According to LAK on r²SCAN geometries, a Zn atom (bonded to 3 O; to 4 O without the defect; 2.43 Å from the defect) at an O vacancy holding one H (charge +1; as H on metal; the missing O was bonded to 5 Zn; nearest metals Zn at 2.1 Å, Zn at 2.1 Å, Zn at 2.4 Å, Zn at 2.4 Å and Zn at 2.8 Å) in amorphous Ga-Zn-O with Ga:Zn = 1:5 (remark: such values missed their lab check; a learned potential made the glass) has a ⁶⁷Zn quadrupolar coupling constant C_Q of 53.8 MHz.